## ordered GaTe0.5Se0.5 (#160)
PBE+D3(BJ) results
remark: without LO-TO splitting
highest-frequency Γ mode without LO–TO splitting: 288 1/cm